Calculated properties

formula; system; method; remark; result
clean (101)-oriented anatase-type TiO₂ surface; "surface Ti atom (bonded to 5 O, and to N of the adsorbate; 0.8 Å below the adsorbate-free surface's top heavy atom; one of 2 alike) beside the adsorbed product of the step Hf(NMe2)4 → Hf(NMe2)3* + NMe2*, adsorbed at a surface density of 0.86 × 10¹⁴ per cm²"; r²SCAN on r²SCAN+rVV10 geometries; the product may have lower forms; ground-state QTAIM charge of Ti 2.26 e
a-HfO₂ between two TiN(001) contacts (5.2 extra O/nm²); "Ti atom (bonded to 5 N at 2.04 to 2.13 Å and 1 O at 2.20 Å; bonded to the added O; 2.2 Å into the electrode from the electrode's outer plane) at interstitial O (2.3 Å into the electrode from the electrode's outer plane) in a stack"; r²SCAN; "one small model of the interface; the stack has a lower, rebuilt form; includes a wider rearrangement of the stack"; ground-state QTAIM charge of Ti 1.93 e
clean TiN(100) slab; "surface Ti atom (bonded to 5 N, and to S of the adsorbate; 0.1 Å below the adsorbate-free surface's top heavy atom) beside intact adsorbed MeSH, adsorbed at a surface density of 0.86 × 10¹⁴ per cm²"; r²SCAN on r²SCAN+rVV10 geometries; -; "ground-state QTAIM charge of Ti 1.82 e; Bader charge of Ti with the core hole (hole charge included) 1.44 e"
bare (001) surface of C54-TiSi₂; "surface Ti atom (bonded to 6 Si, and to N of the adsorbate; 0.1 Å below the adsorbate-free surface's top heavy atom) beside intact adsorbed N2, adsorbed at a surface density of 0.64 × 10¹⁴ per cm²"; r²SCAN on r²SCAN+rVV10 geometries; "the thin slab distorts; the surface is metastable, as it has a lower form; a bond of the surface opens"; "ground-state QTAIM charge of Ti 1.33 e; Bader charge of Ti with the core hole (hole charge included) 0.93 e"